Calculated properties

With HSE06, we obtain for germanium(IV) sulfide [P3_121] a calculated E_g of 3.02 eV. Experimentally, GeS2 (phase not stated) has a band gap of 3.4 eV. With HSE06, we obtain for Na2CoAlO4 [P2/c] a calculated E_g of 4.58 eV. With HSE06+D3, we obtain for AlTiSe3 [P2_1/m] a calculated E_g of 0.79 eV. With r²SCAN, we obtain for Pd10In7 [Cm] a calculated E_g of 0.00 eV. Calculations on Pt8ReO4(PO4)(SO4)6 [P2] with GW (G0W0 from HSE06) yield a calculated E_g of 2.82 eV. Calculations on HSi2O3F3 [P3] with HSE06 yield a calculated E_g of 8.26 eV. With r2SCAN+U, we obtain for MnAlBO5 [P-1] a calculated E_g of 1.95 eV. With HSE06, we obtain for α-phosphorus(V) nitride [C2/c] a calculated E_g of 5.06 eV. In the lab, P3N5 (amorphous) shows an optical gap of 5.1 eV (film, approximate value). Calculations on ordered GeTe0.5S0.5 [Pmc2_1] with G0W0 with spin-orbit coupling yield a calculated E_g of 1.13 eV. Calculations on AuSiNS [Pc] with r2SCAN+rVV10 yield a calculated E_g of 0.00 eV. Calculations on SiB2O5 [Cmc2_1] with HSE06 yield a calculated E_g of 8.43 eV. With r2SCAN+rVV10, we obtain for ZnGa2As2 [P3m1] a calculated E_g of 0.00 eV. With G0W0 with spin-orbit coupling, we obtain for CsSrSb [P4/nmm] a calculated E_g of 2.41 eV. With r²SCAN, we obtain for TiC6 [P6/mmm] a calculated E_g of 0.00 eV. With r²SCAN, we obtain for calcium zirconium selenide [P6/mmm] a calculated E_g of 0.00 eV. Calculations on MgNi2Pd5 [P4/mmm] with r²SCAN yield a calculated E_g of 0.00 eV.